First-principles data

## α-quartz SiO$_2$ (space group P3$_2$21, No. 154), Si-site Sn adjacent to O-site S, charge -1, spin 1/2, about C1 symmetry, nucleus: O with 1 Si at 1.57 Å and 1 Sn at 2.00 Å, 2.0 Å from the atom with the most spin
HSE06 results
local p-channel spin population (PAW-sphere projection): 0.005 electrons

## monoclinic ZrO2 (space group P21/c), Se on O's site, charge +3, spin 1/2, on the O site with 3 Zr at a mean 2.09 Å, about C1 symmetry, nucleus: O with 1 Se at 2.04 Å and 3 Zr at 2.15 to 2.35 Å, 2.04 Å from the atom with the most spin
HSE06 results
remark: this charge is never the stable one
local p-channel spin population (PAW-sphere projection): 0.089 electrons

## α-Al$_2$O$_3$ (space group R$\bar{3}$c, No. 167), Al-site Ru, charge -2, spin 1/2, about C1 symmetry, nucleus: O with 4 Al at 1.79 to 2.09 Å, 4.31 Å from the atom with the most spin
HSE06 results
remark: this charge is never the stable one
local p-channel spin population (PAW-sphere projection): 0.001 electrons

## h-BN, N-site O adjacent to B-site Al, at the measured lattice, charge 0, spin 1/2, about Cs symmetry, nucleus: N with 3 B at 1.44 to 1.47 Å, 1.47 Å from the atom with the most spin, mean of 2 alike
HSE06 results
local p-channel spin population (PAW-sphere projection): 0.029 electrons

## MgO, Mg vacancy defect adjacent to Mg-site Na, charge +1, spin 2, about C2v symmetry, nucleus: O with 6 Mg at 2.07 to 2.14 Å, 2.81 Å from the atom with the most spin, mean of 2 alike
HSE06 results
local p-channel spin population (PAW-sphere projection): 0.054 electrons

## hexagonal La2O3 (space group P-3m1), N on O's site next to Si on La's site, charge +1, spin 1/2, on the O site with 6 La at a mean 2.73 Å, about Cs symmetry, nucleus: O with 1 Si at 1.65 Å and 3 La at 2.67 to 2.82 Å, 3.15 Å from the atom with the most spin, mean of 2 alike
HSE06 results
remark: this charge is never the stable one
local p-channel spin population (PAW-sphere projection): 0.011 electrons

## ZrHfO$_4$ (space group Pc, No. 7), Hf-site Fe, polar orthorhombic phase, Hf and Zr in alternate (001) planes, charge +1, spin 5/2, about C1 symmetry, nucleus: O with 1 Fe at 1.88 Å, 1 Hf at 2.11 Å and 1 Zr at 2.23 Å, 1.88 Å from the atom with the most spin
HSE06 results
remark: a lower, rearranged state exists
local p-channel spin population (PAW-sphere projection): 0.039 electrons

## monoclinic HfO2 (space group P21/c), Os on Hf's site, charge +1, spin 3/2, about C1 symmetry, nucleus: O with 1 Os at 1.89 Å and 2 Hf at 2.11 to 2.20 Å, 1.89 Å from the atom with the most spin
HSE06 results
local p-channel spin population (PAW-sphere projection): 0.129 electrons

## GaN, N vacancy defect adjacent to Ga-site Mn, charge 0, spin 5/2, about Cs symmetry, nucleus: N with 4 Ga at 1.94 to 1.97 Å, 3.16 Å from the atom with the most spin
HSE06 results
local p-channel spin population (PAW-sphere projection): 0.015 electrons

## AlN, Al-site Hf, charge 0, spin 1/2, about Cs symmetry, nucleus: N with 3 Al at 1.87 to 1.90 Å and 1 Hf at 2.12 Å, 2.12 Å from the atom with the most spin
HSE06 results
local p-channel spin population (PAW-sphere projection): 0.014 electrons

## hexagonal GeO$_2$, O-site F adjacent to O-site F, charge -1, spin 1/2, about C1 symmetry, nucleus: O with 2 Ge at 1.72 to 1.82 Å, 1.82 Å from the atom with the most spin, the lower in isotropic coupling's size of 2 such
HSE06 results
remark: this charge is never the stable one
local p-channel spin population (PAW-sphere projection): 0.040 electrons

## bixbyite In$_2$O$_3$ (space group Ia$\bar{3}$, No. 206), In-site Ag, charge +1, spin 1/2, on the In site with 6 O at a mean 2.18 Å, about Ci symmetry, nucleus: O with 3 In at 2.14 to 2.20 Å and 1 Ag at 2.24 Å, 2.24 Å from the atom with the most spin, mean of 2 alike
HSE06 results
local p-channel spin population (PAW-sphere projection): 0.224 electrons

## monoclinic Ga$_2$O$_3$, O vacancy defect adjacent to O-site S, charge +1, spin 1/2, on the O site with 3 Ga at a mean 1.91 Å and the O site with 3 Ga at a mean 1.91 Å, about C1 symmetry, nucleus: O with 4 Ga at 1.92 to 2.08 Å, 4.23 Å from the atom with the most spin
HSE06 results
remark: this charge is never the stable one
local p-channel spin population (PAW-sphere projection): 0.014 electrons

## zircon (ZrSiO$_4$), Zr-site La adjacent to Zr-site La, charge +2, spin 2, about C2 symmetry, nucleus: O with 1 Si at 1.60 Å, 1 Zr at 2.15 Å and 1 La at 2.46 Å, 2.4 Å from the atom with the most spin, mean of 2 alike
HSE06 results
remark: the defect's images may have set the spin's place
local p-channel spin population (PAW-sphere projection): 0.095 electrons

## HfSiO$_4$ (space group I4$_1$/amd, No. 141), Hf-site Mn, charge -2, spin 5/2, about D2d symmetry, nucleus: O with 1 Si at 1.60 Å, 1 Hf at 2.03 Å and 1 Mn at 2.42 Å, 2.42 Å from the atom with the most spin, mean of 4 alike
HSE06 results
local p-channel spin population (PAW-sphere projection): 0.014 electrons